Calculated properties

Formula; System; Theory; Remark; NN distance around Rh [angstrom]
added Rh atom in a-MgAl2O4; charge -1, mean over cells' lowest sites; r²SCAN; "this method missed its lab check; a learned potential made the glass"; 2.10
borosilicate glass with four B for every 15 Si, containing one interstitial Rh atom; charge +1, mean over cells' lowest sites; r²SCAN; "this method missed its lab check; the glass is a bond-switching model"; 2.30